DFT results

monoclinic HfO2 (space group P21/c), interstitial B, net spin 1 μB at charge 0 and 0 μB at charge -1
functional: DFT-r2SCAN
remark: one charge is never the lowest (negative U); one vibration describes it poorly; the host also self-traps holes; such values missed their lab check
0 K emission peak width (FWHM) for capture of a VBM hole by the -1 charge state: 0.41 eV

beta-trisilicon tetranitride, point defect Sb_N, on the N site with 3 Si neighbours at a mean 1.74 Å, net spin 1 μB at charge +1 and 0 μB at charge 0
functional: HISS
remark: it has rearranged away from the named sites; one charge is never the lowest (negative U); such values missed their lab check
emission linewidth at 0 K for electron capture by the +1 charge state: 0.58 eV
0 K emission peak width (FWHM) for capture of a VBM hole by the 0 charge state: 0.55 eV

diamond cubic elemental silicon, Au_Si-Te_Si complex, net spin 2 μB at charge +1 and 1 μB at charge 0
functional: DFT-HSE06
remark: the spin is unsure; such values missed their lab check
emission linewidth at 0 K for electron capture by the +1 charge state: 0.11 eV
0 K emission peak width (FWHM) for capture of a VBM hole by the 0 charge state: 0.11 eV

beta-Ga2O3 (space group C2/m), vacancy of O next to a vacancy of O, on the O site with 3 Ga neighbours at a mean 1.91 Å and the O site with 3 Ga neighbours at a mean 1.87 Å, net spin 1 μB at charge +1 and 0 μB at charge 0, in a metastable form at charge 0
functional: DFT-HSE06
remark: one charge is never the lowest (negative U); the host also self-traps holes; such values missed their lab check
0 K emission peak width (FWHM) for capture of a VBM hole by the 0 charge state: 0.47 eV

4H-carborundum, point defect Co_Si, on the hexagonal site of Si, net spin 4 μB at charge -1 and 3 μB at charge -2
functional: DFT-HSE06
remark: the spin is unsure; such values missed their lab check
emission linewidth at 0 K for electron capture by the -1 charge state: 0.36 eV
0 K emission peak width (FWHM) for capture of a VBM hole by the -2 charge state: 0.37 eV

alpha-quartz silicon(IV) oxide (space group P3_221, #154), point defect Ir_Si, net spin 1 μB at charge -2 and 2 μB at charge -3, in a metastable form at charge -2
functional: DD-r²SCAN
remark: a lower electronic state was found; the spin is unsure; an unsure charge correction; such values missed their lab check
0 K emission peak width (FWHM) for capture of a VBM hole by the -3 charge state: 0.60 eV

InGaZnO4 (space group P2/m), interstitial N, with its cations ordered, net spin 0 μB at charge +5 and 1 μB at charge +4
functional: HISS
remark: one charge is never the lowest (negative U); an unsure charge correction; such values missed their lab check
emission linewidth at 0 K for electron capture by the +5 charge state: 0.48 eV

wurtzite GaN (space group P63mc), vacancy of Ga, net spin 2 μB at charge -1 and 1 μB at charge -2
functional: DD-r²SCAN
remark: such values missed their lab check
emission linewidth at 0 K for electron capture by the -1 charge state: 0.41 eV
0 K emission peak width (FWHM) for capture of a VBM hole by the -2 charge state: 0.37 eV

monoclinic ZrO2 (space group P21/c), Co on Zr's site, net spin 4 μB at charge -1 and 3 μB at charge -2
functional: DD-r²SCAN
remark: such values missed their lab check
emission linewidth at 0 K for electron capture by the -1 charge state: 0.56 eV

zinc-blende SiGe, B_Si-V_Ge complex, an ordered alloy, net spin 1 μB at charge 0 and 0 μB at charge -1
functional: DD-r²SCAN
remark: the same atoms are lower as another defect; the spin is unsure; a lower electronic state was found; such values missed their lab check
emission linewidth at 0 K for electron capture by the 0 charge state: 0.06 eV
0 K emission peak width (FWHM) for capture of a VBM hole by the -1 charge state: 0.05 eV

alpha-aluminium oxide, point defect P_O, net spin 1 μB at charge 0 and 0 μB at charge -1
functional: DFT-r2SCAN
remark: such values missed their lab check
emission linewidth at 0 K for electron capture by the 0 charge state: 0.73 eV
0 K emission peak width (FWHM) for capture of a VBM hole by the -1 charge state: 0.71 eV

bixbyite indium sesquioxide (space group Ia-3, #206), point defect Li_In, on the In site with 6 O neighbours at a mean 2.19 Å, net spin 1 μB at charge -1 and 0 μB at charge -2
functional: DD-r²SCAN
remark: one charge is never the lowest (negative U); the host also self-traps holes; such values missed their lab check
0 K emission peak width (FWHM) for capture of a VBM hole by the -2 charge state: 0.42 eV